DFT results

At the ωB97M-V/SMD//B3LYP-D4 level, F⁻ attack on a Si(NH2)3-N(CH3)2 cluster representing SiCN with Si–N bond rupture in aqueous medium (extra explicit waters: 3, etchant: 1 M, mechanism: associative) (remark: this method missed its lab check) shows an electronic energy ΔE of the product complex referenced to the free reactants of -85.5 kJ/mol. At the ωB97M-V/SMD//B3LYP-D4 level, the aqueous cleavage of the Si-Sn bond of SiF3-SnH3 (a cluster model of SiGeSn) by F⁻ (3 further explicit waters, etchant at 1 mol/L, associative path) (remark: this method missed its lab check) shows an electronic energy ΔE of the product complex referenced to the free reactants of -176.9 kJ/mol. According to ωB97M-V/SMD//B3LYP-D4, the Si(NHSiH3)2F-NHSiH3 + H2O reaction in aqueous solution (Si–N cleavage, silicon nitride cluster model) (+3 explicit H2O, pure H2O, associative) (remark: this method missed its lab check) has an electronic energy ΔE of the product complex referenced to the free reactants of -83.2 kJ/mol. According to ωB97M-V/SMD//B3LYP-D4, the aqueous cleavage of the Si-N bond of Si(NHSiH3)F2-NHSiH3 (a cluster model of silicon nitride) by H3PO4 (3 further explicit waters, etchant at 1 mol/L, associative path) (remark: this method missed its lab check) has an electronic energy ΔE of the product complex referenced to the free reactants of -119.3 kJ/mol. At the ωB97M-V/SMD//B3LYP-D4 level, Si–O bond cleavage in Si(OH)3-OSi(OH)3 (a cluster model of SiO2) by H3PO4 in aqueous solution (extra explicit waters: 3, etchant: 1 M, mechanism: associative) (remark: this method missed its lab check) shows an electronic energy ΔE of the product complex referenced to the free reactants of -56.0 kJ/mol. According to ωB97M-V/SMD//B3LYP-D4, the reaction of H3O⁺(aq) with the SiCN model cluster Si(NH2)3-NHCH3 that hydrolyzes the Si–N bond (extra explicit waters: 3, etchant: 1 M, mechanism: associative) (remark: this method missed its lab check) has an electronic energy ΔE of the product complex referenced to the free reactants of -222.3 kJ/mol. At the ωB97M-V/SMD//B3LYP-D4 level, the aqueous cleavage of the Hf-O bond of Hf(OH)3-OHf(OH)3 (a cluster model of HfO2) by NH2OH (by its O) (3 further explicit waters, etchant at 1 mol/L, a path on which the metal first binds the new group) (remark: this method missed its lab check; includes the metal's uptake of water; the metal may hold too few waters; forms with a further bridge, which can be much lower, were left out) shows an electronic energy ΔE of the product complex referenced to the free reactants of -141.0 kJ/mol. At the ωB97M-V/SMD//B3LYP-D4 level, the aqueous cleavage of the Si-O bond of Si((CH2)3NH2)(OH)2-OSiH3 (a cluster model of a low-k film or a silane's monolayer) by HF with H3O⁺ (microsolvated by 3 additional H2O, c(preassociated etchant) = 1 mol/L, associative path) (remark: this method missed its lab check) shows an electronic energy ΔE of the product complex referenced to the free reactants of -132.0 kJ/mol. According to ωB97M-V/SMD//B3LYP-D4, the aqueous cleavage of the Si-Si bond of SiH2(OH)-SiF3 (a cluster model of silicon) by HF (3 further explicit waters, etchant at 1 mol/L, associative path) (remark: this method missed its lab check) has an electronic energy ΔE of the product complex referenced to the free reactants of -160.5 kJ/mol. At the ωB97M-V/SMD//B3LYP-D4 level, aqueous-phase silicon–nitrogen bond scission by OH⁻ in silicon oxynitride modeled as the Si(OSiH3)2(OH)-NHSiH3 cluster (extra explicit waters: 3, etchant: 1 M, mechanism: associative) (remark: this method missed its lab check) shows an electronic energy ΔE of the product complex referenced to the free reactants of -112.3 kJ/mol. According to ωB97M-V/SMD//B3LYP-D4, the aqueous cleavage of the Si-N bond of Si(CH3)(OH)2-NHSiH3 (a cluster model of SiCN) by HF with H3O⁺ (3 further explicit waters, etchant at 1 mol/L, its parts already together, associative path) (remark: this method missed its lab check) has an electronic energy ΔE of the product complex referenced to the free reactants of -144.7 kJ/mol. At the ωB97M-V/SMD//B3LYP-D4 level, the breaking of the silicon–silicon bond in SiH(GeH3)2-SiH3 (a molecular model of SiGe) by the OH⁻ ion in water (extra explicit waters: 3, etchant: 1 M, mechanism: associative) (remark: this method missed its lab check) shows an electronic energy ΔE of the product complex referenced to the free reactants of -120.5 kJ/mol. According to ωB97M-V/SMD//B3LYP-D4, the aqueous cleavage of the Ga-O bond of [Ga(OH)3-OSi(OH)3]⁻ (a cluster model of a silicate of Ga) by H2O2 (keeping its O-O bond) (3 further explicit waters, etchant at 1 mol/L, a path on which the metal first binds the new group) (remark: this method missed its lab check; includes the metal's uptake of water; the metal may hold too few waters; forms with a further bridge, which can be much lower, were left out) has an electronic energy ΔE of the product complex referenced to the free reactants of -44.8 kJ/mol. At the ωB97M-V/SMD//B3LYP-D4 level, NH4⁺-assisted Si–Ge cleavage by aqueous HF2⁻ in the SiH2(GeH3)-GeH3 model of SiGe (microsolvated by 3 additional H2O, c(preassociated etchant) = 1 mol/L, associative path) (remark: this method missed its lab check) shows an electronic energy ΔE of the product complex referenced to the free reactants of -102.8 kJ/mol. According to ωB97M-V/SMD//B3LYP-D4, the aqueous cleavage of the Sn-O bond of Sn(OH)3-OIn(OH)2(H2O) (a cluster model of an oxide of In, Ga, Zn or Sn, such as IGZO or ITO) by HF2⁻ (3 additional explicit water molecules, 1 M etchant, pathway in which the metal first binds the incoming group) (remark: this method missed its lab check; includes the metal's uptake of water; the metal may hold too few waters; forms with a further bridge, which can be much lower, were left out) has an electronic energy ΔE of the product complex referenced to the free reactants of -176.3 kJ/mol. According to ωB97M-V/SMD//B3LYP-D4, the Si–N scission reaction between F⁻ and a water-solvated silicon nitride cluster (Si(NH2)2(OH)-NH2) (extra explicit waters: 3, etchant: 1 M, mechanism: associative) (remark: this method missed its lab check) has an electronic energy ΔE of the product complex referenced to the free reactants of -68.6 kJ/mol. According to ωB97M-V/SMD//B3LYP-D4, Si–Ge bond cleavage in SiH2(OH)-GeH3 (a cluster model of SiGe) by HF in aqueous solution (extra explicit waters: 3, etchant: 1 M, mechanism: associative) (remark: this method missed its lab check) has an electronic energy ΔE of the product complex referenced to the free reactants of -130.5 kJ/mol. According to ωB97M-V/SMD//B3LYP-D4, the aqueous cleavage of the Sn-O bond of Sn(OH)3-OSn(OH)3 (a cluster model of SnO2) by H3PO4 (3 further explicit waters, etchant at 1 mol/L, a path on which the metal first binds the new group) (remark: this method missed its lab check; includes the metal's uptake of water; the metal may hold too few waters; forms with a further bridge, which can be much lower, were left out) has an electronic energy ΔE of the product complex referenced to the free reactants of -144.6 kJ/mol. According to ωB97M-V/SMD//B3LYP-D4, the aqueous cleavage of the Si-O bond of Si(OSi(OH)3)F2-OSi(OH)3 (a cluster model of SiO2) by HF with H3O⁺ (microsolvated by 3 additional H2O, c(preassociated etchant) = 1 mol/L, associative path) (remark: this method missed its lab check) has an electronic energy ΔE of the product complex referenced to the free reactants of -51.3 kJ/mol. At the ωB97M-V/SMD//B3LYP-D4 level, aqueous Ge-O scission with HF2⁻ as the etching species (GeCl2(OH)-OGeH3 cluster for GeO2) (extra explicit waters: 3, etchant: 1 M, mechanism: associative) (remark: this method missed its lab check) shows an electronic energy ΔE of the product complex referenced to the free reactants of -79.9 kJ/mol. At the ωB97M-V/SMD//B3LYP-D4 level, H3PO4 attack with Si–N bond breaking at the Si(NH2)2-NH site of a Si(NH2)2NH(SiH2NH)2 ring cluster representing silicon nitride in aqueous medium (extra explicit waters: 3, etchant: 1 M, mechanism: associative) (remark: this method missed its lab check) shows an electronic energy ΔE of the product complex referenced to the free reactants of -192.8 kJ/mol. At the ωB97M-V/SMD//B3LYP-D4 level, the aqueous cleavage of the Ge-Ge bond of Ge(GeH3)(OH)2-GeH3 (a cluster model of germanium) by water (helped by NH3) (3 further explicit waters, etchant at 1 mol/L, associative path) (remark: this method missed its lab check) shows an electronic energy ΔE of the product complex referenced to the free reactants of -46.4 kJ/mol. At the ωB97M-V/SMD//B3LYP-D4 level, the aqueous cleavage of the Si-O bond of Si(OH)-O at a corner of the cube Si8O12, whose other corners bear H (a cluster model of SiO2) by HF with H3O⁺ (microsolvated by 3 additional H2O, c(preassociated etchant) = 1 mol/L, associative path) (remark: this method missed its lab check) shows an electronic energy ΔE of the product complex referenced to the free reactants of -57.7 kJ/mol. According to ωB97M-V/SMD//B3LYP-D4, the aqueous cleavage of the Si-Si bond of Si(OH)-Si across the dimer of a nine-atom cage cut from Si(100) and capped with H (a cluster model of silicon) by HF2⁻ (3 further explicit waters, etchant at 1 mol/L, associative path) (remark: this method missed its lab check) has an electronic energy ΔE of the product complex referenced to the free reactants of -133.4 kJ/mol.